DFT results

Ru(acac)(CO)2 adsorbed on Ru(0001) precovered with 15.7 Si per nm², 1.59 nm² cell, acac: acetylacetonate by RPBE//rev-vdW-DF2 (remark: the same calculation in rev-vdW-DF2 missed its lab check on clean surfaces; the search may have missed a lower arrangement of the layer) -> formation energy relative to Ru(s), CH₄(g), H₂O(g) and H₂(g) 8.65 eV